DFT results

Crystal	Space group	System	Method	Remark	Result
tetragonal MnAu4Al2	I4/mmm, #139	neutral manganese self-interstitial, supercell size: 28 atoms	DFT (r2SCAN)	-	mean density of states in a window of roughly ±0.4 eV centred on EF 0.350 states/eV per atom; spin polarization near the Fermi level -5.46 %; total magnetic moment per cell 4.306 μ_B; maximum atom-resolved spin moment 4.170 μ_B
tetragonal NbPd6Sn	P4/mmm, #123	-	DFT (r2SCAN)	-	mean density of states in a window of roughly ±0.4 eV centred on EF 0.517 states/eV per atom
TaPtSSe3	P3m1	Cl substituting for Se (site 3 of 3), 1 in 12	HSE06+D3(BJ)	-	mean density of states in a window of roughly ±0.4 eV centred on EF 0.322 states/eV per atom
cubic NbW3	Fm-3m, #225	neutral vacancy on the niobium sublattice, supercell size: 32 atoms	DFT (r2SCAN)	-	mean density of states in a window of roughly ±0.4 eV centred on EF 0.520 states/eV per atom
rhombohedral SnGe	R-3m, #166	aluminum-for-tin substitution (next to 4 Ge), sublattice concentration 1/16	AM05	-	mean density of states in a window of roughly ±0.4 eV centred on EF 0.120 states/eV per atom
tetragonal SrZnBi2	I4/mmm, #139	-	HSE03	doubtful	mean density of states in a window of roughly ±0.4 eV centred on EF 0.155 states/eV per atom
Hf2TaNbGe2	Immm	Sc substituting for Hf, 1 in 10	DFT (r2SCAN)	-	mean density of states in a window of roughly ±0.4 eV centred on EF 0.495 states/eV per atom
orthorhombic Ti3ZnO	Cmcm, #63	-	HISS	-	mean density of states in a window of roughly ±0.4 eV centred on EF 0.417 states/eV per atom
monoclinic MgZr2	C2/m, #12	-	HISS	-	mean density of states in a window of roughly ±0.4 eV centred on EF 0.434 states/eV per atom
hexagonal Y5Si3	P6_3/mcm, #193	lead-for-silicon substitution, sublattice concentration 1/12	DFT-PBEsol	-	mean density of states in a window of roughly ±0.4 eV centred on EF 0.683 states/eV per atom
monoclinic HfTiV8Si6	C2, #5	-	hybrid DFT (HSE06)	-	mean density of states in a window of roughly ±0.4 eV centred on EF 0.524 states/eV per atom
orthorhombic CaPd3Si2	Imm2, #44	aluminum-for-silicon substitution (site 2 of 2), sublattice concentration 1/12	DFT-PBEsol	-	mean density of states in a window of roughly ±0.4 eV centred on EF 0.366 states/eV per atom
rhombohedral Mg4Au3In	R-3m, #166	-	mBEEF	-	mean density of states in a window of roughly ±0.4 eV centred on EF 0.276 states/eV per atom
hexagonal Ti3PtC2	P6_3/mmc, #194	neutral vacancy on the titanium sublattice (6-fold site), supercell size: 48 atoms	DFT (r2SCAN)	-	mean density of states in a window of roughly ±0.4 eV centred on EF 0.522 states/eV per atom
tetragonal TiNbRu2	P4/mmm, #123	-	optB88-vdW	-	mean density of states in a window of roughly ±0.4 eV centred on EF 0.832 states/eV per atom
hexagonal W2Cr2CN3	P-6m2, #187	-	vdW-DF	-	mean density of states in a window of roughly ±0.4 eV centred on EF 0.575 states/eV per atom
trigonal Mg6Ir2Ag	P-3m1, #164	-	DFT (r2SCAN)	-	mean density of states in a window of roughly ±0.4 eV centred on EF 0.370 states/eV per atom
cubic MgAuIn	F-43m, #216	-	OFR2	doubtful	mean density of states in a window of roughly ±0.4 eV centred on EF 0.437 states/eV per atom
Ca2Al3Se6	C2/m	-	DFT (LDA)	-	mean density of states in a window of roughly ±0.4 eV centred on EF 0.342 states/eV per atom
cubic WRh7	Fm-3m, #225	neutral tungsten-on-rhodium antisite (next to 12 Rh), supercell size: 32 atoms	HSEsol	-	mean density of states in a window of roughly ±0.4 eV centred on EF 0.575 states/eV per atom
tetragonal Cu4Sn	P4/nbm, #125	-	rMS-RPBEl	-	mean density of states in a window of roughly ±0.4 eV centred on EF 0.303 states/eV per atom
tetragonal SrAu2Al2	P4/nmm, #129	neutral aluminum-on-gold antisite (5-fold site), supercell size: 40 atoms	r2SCAN+SOC	-	mean density of states in a window of roughly ±0.4 eV centred on EF 0.420 states/eV per atom
trigonal Ta5VC3	P3m1, #156	-	DFT-PBEsol	-	mean density of states in a window of roughly ±0.4 eV centred on EF 0.353 states/eV per atom
orthorhombic MnV4PtC2	Immm, #71	-	DFT (r2SCAN)	-	mean density of states in a window of roughly ±0.4 eV centred on EF 0.528 states/eV per atom; Voigt–Reuss–Hill shear modulus 136.6 GPa; Hill Young's modulus EH 351.9 GPa; Poisson's ratio (Hill) 0.289; polycrystalline longitudinal sound velocity 7.156 km/s; polycrystalline transverse sound velocity 3.901 km/s
tetragonal Sr2Cu6As5	I4/mmm, #139	neutral copper-on-arsenic antisite (site 2 of 3), supercell size: 26 atoms	r2SCAN+SOC	-	mean density of states in a window of roughly ±0.4 eV centred on EF 0.275 states/eV per atom
trigonal HfZrSe3Te	P-3m1, #164	neutral vacancy on the zirconium sublattice, supercell size: 36 atoms	HSE06+D3(BJ)	-	mean density of states in a window of roughly ±0.4 eV centred on EF 0.086 states/eV per atom
Sr2Rh4AgSn3	P-4m2	neutral Ar interstitial, 30-atom cell	r2SCAN+SOC	-	mean density of states in a window of roughly ±0.4 eV centred on EF 0.455 states/eV per atom
Sc3Sb2Te	P63/mmc	Cl substituting for Te, 1 in 6	DFT (r2SCAN)	-	mean density of states in a window of roughly ±0.4 eV centred on EF 0.458 states/eV per atom
hexagonal ScPd2Zn3	P6/mmm, #191	-	vdW-DF3-opt2	-	mean density of states in a window of roughly ±0.4 eV centred on EF 0.553 states/eV per atom
TiCr2Mn	F-43m	Sn substituting for Cr (next to 4 Cr and 4 Ti), 1 in 16	DFT-PBEsol	-	mean density of states in a window of roughly ±0.4 eV centred on EF 0.764 states/eV per atom
tetragonal Hf4NiSi	P4/mcc, #124	neutral silicon-on-nickel antisite, supercell size: 24 atoms	DFT-PBEsol	-	mean density of states in a window of roughly ±0.4 eV centred on EF 0.862 states/eV per atom
ZrCo4Pd	F-43m	-	DFT-PBEsol	-	mean density of states in a window of roughly ±0.4 eV centred on EF 1.282 states/eV per atom; spin polarization near the Fermi level -66.77 %; maximum atom-resolved spin moment 1.471 μ_B